First-principles data

A H interstitial (H_{i}) in Cu3TaTe4 (copper tantalum telluride) (P-43m) was studied in the study of a defect (r2SCAN+rVV10, against HSE06's band edges), where its defect formation energy at mid-gap under the most favorable growth conditions equals 1.77 eV and its defect formation energy of interstitial hydrogen in the +1 charge state for E_F at the top of the valence band equals 1.25 eV. LiMg2Ni3Al2 (P4/mmm) was studied in r²SCAN, where its bulk modulus B equals 63 GPa. Within r²SCAN, Co3Ir (P2/c) is found to have a formation energy per atom of 0.1 eV per atom. Within r²SCAN, the (10-12) surface of Ag3Al2C (P6_3/mmc) is found to have a specific surface energy of 1.0 J m⁻². LaCuMgS3 (Cmcm) was studied in r²SCAN, where its shear elastic modulus equals 36 GPa and its Young's modulus of elasticity equals 94 GPa. Within r²SCAN, the (0001) surface of Na3LaAs2 (P-3m1) is found to have a specific surface energy of 0.4 J m⁻². Ta2IrAl3 (Pm) was studied in r²SCAN, where its formation energy per atom equals -0.7 eV per atom. Within HSE06 (on a learned potential's structures, which DFT didn't relax again where its forces were small, with any size correction from that potential's own relaxations, and in HSE06's lattice), CdZn6O7 (R3) (ion: Cu, by: interstitial, directions: 1) is found to have a HSE06 diffusion barrier for interstitial copper along the most favourable path of 0.87 eV. Within HSE06, AgHgVO4 (P2_1/c) is found to have a calculated min. direct gap of 2.61 eV. Within HSE06, Al5As3S3 (Pmc21) is found to have a calculated band gap of 3.2 eV. KY2PaO6 (P-3m1) was studied in r2SCAN+rVV10, where its cell volume per atom equals 14 Å3/atom. Y2CdSe4 (Imma) was studied in HSE06, where its calculated band gap equals 1.9 eV.